With MACE-MPA-0 (machine-learned potential), we obtain for GaAsS4 (space group I-4, No. 82) (external pressure of 4.5 GPa) a volume of 21.2 Å³ per atom.
With PBEsol, we obtain for Pt2Na4S2TeSe (space group Cm, No. 8) a mean distance from the Na site to its first shell of neighbours of 3.252 Å.
With PBEsol, we obtain for Sc4Y (space group I4/mmm, No. 139) a lowest optical phonon at the zone centre (negative if imaginary) of 79.24 cm⁻¹.
Calculations on CaRaSe2 (space group R-3m, No. 166) with r2SCAN+SOC yield a volume of 32.6 Å³ per atom.
With DD-RSH-CAM, we obtain for AlGaN2 (space group P4/nmm, No. 129) a theoretical smallest direct gap of 4.185 eV.
Calculations on Ga2In3N4As (space group R3m, No. 160) with HISS yield a volume of 15.6 Å³ per atom.
Calculations on YPt2Zn3 (space group Cmmm) with r2SCAN yield a density of states within about 0.4 eV of the Fermi level of 0.441 states/eV per atom and a highest zone-centre vibration of the computed cell of 256.8 cm⁻¹.
Calculations on LaRuGeN (space group P4/nmm) with HSE06 yield a lowest optical phonon at the zone centre (negative if imaginary) of 60.19 cm⁻¹.
With MS-B86bl, we obtain for ZnCoPtZr (space group I-4m2, No. 119) a formation energy of -0.65 eV per atom.
With r2SCAN, we obtain for Ga4BiAs3 (space group P-43m) a density of 5.944 g/cm³, a mean distance to the nearest neighbour of 2.511 Å, a lattice constant a of 5.839 Å and a mean distance from the Bi site to its 4 nearest neighbours of 2.645 Å.
With r2SCAN, we obtain for PtBaSO6 (space group P312, No. 149) a volume of 13.5 Å³ per atom.
Calculations on InTi2HfB (space group P4/mmm, No. 123) with PBEsol yield a volume of 16.8 Å³ per atom.
Calculations on Pt2Nb (space group Immm, No. 71) (+1.6% isotropic strain within the (001) plane) with optB88-vdW yield a lowest optical phonon at the zone centre (negative if imaginary) of 95.50 cm⁻¹.
Calculations on Al5PAs4 (space group I-4m2, No. 119) with rev-vdW-DF2 (remark: doubtful) yield an electron effective mass of 0.39 electron masses.
Calculations on VAg4 (space group C2/m) with LDA yield a density of states within about 0.4 eV of the Fermi level of 0.785 states/eV per atom and a largest spin moment on one atom of 2.102 μB.
Calculations on Pb5Se4Te (space group C2/m) (+0.75% uniaxial strain along [001]) with HSE06 yield a theoretical smallest direct gap of 0.881 eV, an energy relative to the unstrained cell of 0.249 meV/atom and a uniaxial stress, positive in tension of 0.354 GPa.
With LDA, we obtain for GaZnAu2La (space group I-4m2, No. 119) a density of states within about 0.2 eV of the Fermi level of 0.645 states/eV per atom.
Calculations on Cd4S3Se (space group Pmm2, No. 25) with LDA yield a theoretical smallest direct gap of 0.727 eV.
Calculations on Pt3SnGe2 (space group P6/mmm, No. 191) with PBEsol (remark: without LO-TO splitting) yield a highest zone-center phonon of 240 cm⁻¹.
Calculations on AlNi6Hf (space group P4/mmm, No. 123) with HSE06 yield a volume of 11.8 Å³ per atom.
With PBEsol, we obtain for InAlPAs (space group P-4m2) a volume of 24.0 Å³ per atom.
With PBEsol, we obtain for RbTaO3 (space group Cmmm) a bulk modulus of 145 GPa.
With optB86b-vdW, we obtain for Sn2Ru (space group I4/mcm, No. 140) a density of states within about 0.4 eV of the Fermi level of 0.688 states/eV per atom.
Calculations on 15R-ZnS (+1.6% isotropic strain within the (0001) plane) with PET-OMAD-S (machine-learned potential) yield an energy relative to the unstrained cell of 4.566 meV/atom and a mean in-plane stress, positive in tension of 2.344 GPa.
Calculations on Ta4W (space group R-3m) (-1.5% uniaxial strain along [11-20]) with MACE-MPA-0 (machine-learned potential) yield an energy relative to the unstrained cell of 1.951 meV/atom and a uniaxial stress, positive in tension of -2.345 GPa.
With SevenNet-l3i5 (machine-learned potential), we obtain for Ga2PtRhTi2 (space group P-6m2, No. 187) a bulk modulus of 171 GPa.
Calculations on Ga2Rb2SiGe (space group P-6m2, No. 187) (+2% isotropic strain within the (0001) plane) with r2SCAN yield a volume of 30.6 Å³ per atom.
With PBEsol, we obtain for In3Rh2 (space group P-3m1, No. 164) (external pressure of 8 GPa) a volume of 17.9 Å³ per atom.
Calculations on Al3BNP3 (space group Cm, No. 8) with GW (G0W0@HSE06) yield a theoretical band gap of 1.45 eV.
With HSE06, we obtain for InCl (space group Cmcm) a theoretical band gap of 1.73 eV.
With r2SCAN+D3(BJ), we obtain for Hf2ZrS4Se2 (space group P3m1) a density of 5.788 g/cm³, a mean distance to the nearest neighbour of 2.576 Å, a lattice constant a of 3.682 Å, a lattice constant c of 17.94 Å and a mean distance from the Zr site to its 6 nearest neighbours of 2.616 Å.
With AM05, we obtain for Au3Cr (space group Pm-3m, No. 221) a density of states within about 0.2 eV of the Fermi level of 0.487 states/eV per atom, a mean Fermi velocity of 4.805 10⁵ m/s, a spin polarisation near the Fermi level of 3.61 %, a shear modulus (Hill average) of 26.15 GPa, a Young's modulus (Hill average) of 74.27 GPa and an elastic constant C11 of 172.9 GPa.